- ordered Hf0.25Ti0.75O2 in C222, No. 21, (001)-plane biaxial strain: -2%: DFT (PBEsol) d_max from Ti to its first coordination shell 2.026 Å, relative change in the (001) interplanar spacing 2.288 %
- Ti8CN3 in P2/m, No. 10, under 9 GPa pressure: DFT (r2SCAN) d_max from Ti to its first coordination shell 2.074 Å, relative volume variation -3.888 %
- ordered Hf0.75Ti0.25O2 in Immm, No. 71, (001)-plane biaxial strain: +0.75%: DFT (PBEsol) d_max from Ti to its first coordination shell 2.031 Å, relative change in the (001) interplanar spacing -0.262 %
- Na2TiO3 in C2/c, No. 15, +1% axial strain in the [001] direction: DFT (PBEsol) d_max from Ti to its first coordination shell 2.014 Å, ⟨ε⊥⟩ -0.114 %
- HfZr2TiO8 in C222, No. 21, (001)-plane biaxial strain: +3%: DFT (r2SCAN) d_max from Ti to its first coordination shell 2.059 Å, relative change in the (001) interplanar spacing -3.620 %
- TiTaNbCo9 in Amm2, -3% uniaxial strain along [001]: DFT (PBE) d_max from Ti to its first coordination shell 2.559 Å, ⟨ε⊥⟩ 0.251 %
- ZrTiNb4N6 in C2, No. 5, under 3 GPa pressure: DFT (r2SCAN) d_max from Ti to its first coordination shell 2.151 Å, relative volume variation -0.990 %
- Ba2TiOF6 in Cc, -3% uniaxial strain along [010]: DFT (PBEsol) d_max from Ti to its first coordination shell 2.055 Å, ⟨ε⊥⟩ 1.094 %
- ordered Zr0.5Ti0.5Si2 in F222, No. 22, +3% axial strain in the [001] direction: DFT (PBEsol) d_max from Ti to its first coordination shell 2.879 Å, ⟨ε⊥⟩ -0.443 %
- TiW in Cmmm, No. 65: DFT (PBEsol) d_max from Ti to its first coordination shell 2.744 Å
- Ti7IrSi8 in Pm, -1% biaxial strain in the (001) plane: DFT (PBEsol) d_max from Ti to its first coordination shell 2.730 Å, relative change in the (001) interplanar spacing 1.095 %
- TiMoSi2 in Pmc21, No. 26: DFT (PBE) d_max from Ti to its first coordination shell 2.647 Å
- BaSrZrTiO6 in Pmmm, at 6 GPa: DFT (PBE) d_max from Ti to its first coordination shell 2.035 Å, relative volume variation -3.470 %
- ordered Zr0.5Ti0.5O2 in Cmmm, No. 65, -1.5% axial strain in the [001] direction: DFT (PBE) d_max from Ti to its first coordination shell 1.997 Å, ⟨ε⊥⟩ 0.508 %
- ZrTi2Zn2Sn2 in Fmmm, No. 69, (010)-plane biaxial strain: -2%: DFT (PBE) d_max from Ti to its first coordination shell 2.843 Å, relative change in the (010) interplanar spacing 0.930 %
- HfTi2N3 in Immm, +1.2% uniaxial strain along [100]: DFT (PBE) d_max from Ti to its first coordination shell 2.221 Å, ⟨ε⊥⟩ -0.279 %